First-principles data

The reaction O-SiMe2Cl* + NH3 → O-SiMe2(NH2)* + HCl (co-reactant's ligand exchange; following O-H* + SiMe2Cl2 → O-SiMe2Cl* + HCl; the grafted Si is bonded to one O of the surface) on (101)-oriented alpha-cristobalite SiO2 with a silanol number of 4.9 OH/nm2 (all single silanols) (calculated in a cell of 1.63 square nanometers) was studied in transition-state theory on rev-vdW-DF2//r2SCAN+rVV10 (remark: r2SCAN+rVV10 missed its lab check on barriers; a higher saddle may lie on the way; the products lie above the transition state), where its log10 of the rate of crossing the barrier in s⁻¹ (from the gas at 1 Torr, per free site, 100 °C) equals -2.2, its log10 of the rate of crossing the barrier in s⁻¹ (from the gas at 1 Torr, per free site, 200 °C) equals -1.5, its log10 of the rate of crossing the barrier in s⁻¹ (from the gas at 1 Torr, per free site, 300 °C) equals -1.1, its log10 of the rate of crossing the barrier in s⁻¹ (from the gas at 1 Torr, per free site, 400 °C) equals -0.7, its log10 of the rate constant of crossing the barrier in s⁻¹ (from the adsorbed state, 100 °C) equals 0.3 and its log10 of the rate constant of crossing the barrier in s⁻¹ (from the adsorbed state, 200 °C) equals 2.6.